First-principles data

Task: estimate the r2SCAN ΔSCF result for a phosphorus–vacancy defect pair (P<sub>Si</sub>–V<sub>O</sub>) in zircon-type ZrSiO<sub>4</sub> (charge -3, atom: P with 1 O at 1.68 Å and 1 Zr at 2.40 Å, part of the defect) (remark: such values missed their lab check, which had only other elements).
Answer: P 2p XPS chemical shift vs. P on the Si site (q = +1) -7.28 eV, initial-state contribution to the P 2p core-level shift relative to substitutional P on the Si site in charge state +1 -5.81 eV and final-state component of the P 2p CLS (vs. P_Si with q = +1) -1.47 eV

Q: What does r2SCAN ΔSCF give for a substitutional phosphorus impurity at the nitrogen site in wurtzite aluminum nitride (charge +4, atom: P with 2 N at 1.76 to 1.88 Å and 4 Al at 2.16 to 2.57 Å, part of the defect) (remark: such values missed their lab check, which had only other elements; metastable, as the same atoms form a lower defect; an unsure alignment)?
A: The P 2p XPS chemical shift vs. P on the Al site (q = +2) is -1.94 eV and the initial-state contribution to the P 2p core-level shift relative to substitutional P on the Al site in charge state +2 is -1.48 eV.

Task: estimate the r2SCAN ΔSCF result for a magnesium–phosphorus defect pair (Mg<sub>Si</sub>–P<sub>Si</sub>) in 4H-silicon carbide (4H polytype, charge -1, on the Si site with 4 C at 1.88 to 1.89 Å, atom: P with 4 C at 1.73 to 1.84 Å, part of the defect) (remark: such values missed their lab check, which had only other elements).
Answer: P 2p XPS chemical shift vs. P on the Si site (q = +1) -0.96 eV, initial-state contribution to the P 2p core-level shift relative to substitutional P on the Si site in charge state +1 -0.98 eV and final-state component of the P 2p CLS (vs. P_Si with q = +1) 0.02 eV

Task: estimate the HSE06 ΔSCF on r2SCAN geometries result for a nitrogen–vacancy defect pair (N<sub>P</sub>–V<sub>Ga</sub>) in cubic gallium phosphide (charge -3, atom: P with 3 Ga at 2.31 to 2.32 Å, 2.1 Å from the defect) (remark: such values missed their lab check, which had only other elements; one k-point can split like atoms by about 0.3 eV).
Answer: P 2p BE shift vs. pristine crystal -1.67 eV

Q: What does HSE06 ΔSCF on r2SCAN geometries give for P on Ge's site next to Sb on Si's site in zinc-blende SiGe (F-43m) (an ordered alloy, charge 0, atom: P with 3 Si at 2.26 to 2.27 Å, part of the defect) (remark: such values missed their lab check, which had only other elements; one k-point can split like atoms by about 0.3 eV)?
A: The P 2p XPS chemical shift vs. P on the Ge site (q = +1) is -1.75 eV.